Calculated properties

Q: What does DFT-LDA give for a nickel-on-lithium substitution in LiRbO (P63/mmc, no. 194) (site fraction 1/8)?
A: The cell spin magnetic moment is 1 μ_B and the largest on-site spin moment is 0.806 μ_B.

Task: estimate the rev-vdW-DF2 result for a neutral missing nitrogen atom (site 1 of 2) in BN (P-6m2, no. 187) (36 atoms per supercell).
Answer: cell spin magnetic moment 0.968 μ_B and largest on-site spin moment 0.090 μ_B

Task: estimate the GGA-PBE result for a neutral Sc vacancy in Y2ScInN4 (R3m) (under -3.6% of biaxial strain in the (0001) plane, 32-atom cell) (remark: doubtful: the moment doesn't fit the electron count, so bands are partly filled on this k-mesh).
Answer: cell spin magnetic moment 0.613 μ_B and largest on-site spin moment 0.225 μ_B

Q: What does GGA-PBEsol give for a neutral H interstitial in CsRb3H4 (Pm-3m) (32-atom cell)?
A: The cell spin magnetic moment is 1 μ_B and the largest on-site spin moment is 0.018 μ_B.

Q: What does PBE+D3(BJ) give for a bismuth-on-sulfur substitution in greenockite (CdS) (site fraction 1/18)?
A: The cell spin magnetic moment is 0.999 μ_B and the largest on-site spin moment is 0.451 μ_B.

Task: estimate the GGA-PBE result for a neutral missing bismuth atom (site 1 of 2) in AlFeBi2O6 (R3, no. 146) (30 atoms per supercell).
Answer: cell spin magnetic moment 12 μ_B and largest on-site spin moment 3.913 μ_B

Task: estimate the PBE0 result for a neutral missing selenium atom in Sn2SeTe (R-3m, no. 166) (28 atoms per supercell).
Answer: cell spin magnetic moment 0.000 μ_B and largest on-site spin moment 0.000 μ_B

Q: What does AM05 give for a manganese-on-nickel substitution in Cu2Ni (Fm-3m, no. 225) (site fraction 1/8) (remark: doubtful: the moment doesn't fit the electron count, so bands are partly filled on this k-mesh)?
A: The cell spin magnetic moment is 3.763 μ_B and the largest on-site spin moment is 3.473 μ_B.

Task: estimate the GGA-PBEsol result for a neutral As vacancy (site 1 of 2) in Ga5P3As2 (Cm) (30-atom cell) (remark: doubtful).
Answer: cell spin magnetic moment 0.107 μ_B and largest on-site spin moment 0.016 μ_B

Task: estimate the GGA-PBE result for a sulfur-on-bromine substitution in PbFBr (P4/nmm, no. 129) (site fraction 1/8).
Answer: cell spin magnetic moment 0.999 μ_B and largest on-site spin moment 0.388 μ_B

Task: estimate the GGA-PBEsol result for an indium-on-zinc substitution (site 2 of 2) in Zn2BeS3 (P3m1, no. 156) (In doping level: 25%) (remark: doubtful: the moment doesn't fit the electron count, so bands are partly filled on this k-mesh).
Answer: cell spin magnetic moment 0.625 μ_B and largest on-site spin moment 0.095 μ_B

Q: What does r2SCAN meta-GGA give for a neutral Cr-on-Au antisite in AuCrO2 (R-3m) (28-atom cell)?
A: The cell spin magnetic moment is 26 μ_B and the largest on-site spin moment is 3.982 μ_B.

Q: What does HSE06 hybrid DFT give for a silicon-on-aluminum substitution (site 3 of 4) in Al4TeSeS2 (P3m1, no. 156) (site fraction 1/16) (remark: doubtful)?
A: The cell spin magnetic moment is 0.500 μ_B and the largest on-site spin moment is 0.012 μ_B.

Q: What does GGA-PBEsol give for a neutral missing magnesium atom in Cr2MgO4 (Fd-3m, no. 227) (28 atoms per supercell) (remark: not the ground state)?
A: The cell spin magnetic moment is 22 μ_B and the largest on-site spin moment is 2.675 μ_B.

Task: estimate the r2SCAN meta-GGA result for a neutral missing nitrogen atom (next to 3 Si) in Zr3Si3N8 (R3, no. 146) (28 atoms per supercell).
Answer: cell spin magnetic moment 1 μ_B and largest on-site spin moment 0.084 μ_B

Task: estimate the PBE+D4 result for a bismuth-on-sulfur substitution in Ga4Te3S (P3m1, no. 156) (site fraction 1/4) (remark: doubtful).
Answer: cell spin magnetic moment 0.226 μ_B and largest on-site spin moment 0.045 μ_B

Q: What does GGA-PBEsol give for a neutral missing niobium atom in NbTaLiNaO6 (R3, no. 146) (40 atoms per supercell)?
A: The cell spin magnetic moment is 5 μ_B and the largest on-site spin moment is 0.715 μ_B.

Q: What does GGA-PBE give for an iridium-on-tantalum substitution (site 1 of 2) in Ta2ScLuO8 (P2, no. 3) (site fraction 1/4)?
A: The cell spin magnetic moment is 2 μ_B and the largest on-site spin moment is 1.084 μ_B.

Q: What does GGA-PBEsol give for Te substituting for Cl (8-fold site) in Cs6OCl4 (R-3c) (1 in 16)?
A: The cell spin magnetic moment is 1 μ_B and the largest on-site spin moment is 0.234 μ_B.

Task: estimate the DFT-LDA result for a titanium-on-antimony substitution in a sheet of Bi4Sb2Te9 (site fraction 1/4) (remark: doubtful: the moment doesn't fit the electron count, so bands are partly filled on this k-mesh).
Answer: cell spin magnetic moment 0.879 μ_B and largest on-site spin moment 0.665 μ_B

Task: estimate the GGA-PBE result for the neutral hydrogen interstitial in Ga2MnSe4 (I-42m, no. 121) (28 atoms per supercell).
Answer: cell spin magnetic moment 1 μ_B and largest on-site spin moment 4.077 μ_B

Q: What does GGA-PBEsol give for a titanium-on-yttrium substitution in ScYF6 (Fm-3m, no. 225) (site fraction 1/4)?
A: The cell spin magnetic moment is 1.001 μ_B and the largest on-site spin moment is 0.856 μ_B.

Q: What does GGA-PBEsol give for a neutral missing fluorine atom (site 2 of 2) in 6H-MgRbF3 (30 atoms per supercell) (remark: doubtful)?
A: The cell spin magnetic moment is 0.125 μ_B and the largest on-site spin moment is 0.004 μ_B.

Task: estimate the GGA-PBE result for a neutral Sb-on-Te antisite (site 1 of 6) in a sheet of Bi3SbTe6 (20-atom cell) (remark: doubtful: the moment doesn't fit the electron count, so bands are partly filled on this k-mesh).
Answer: cell spin magnetic moment 0.764 μ_B and largest on-site spin moment 0.081 μ_B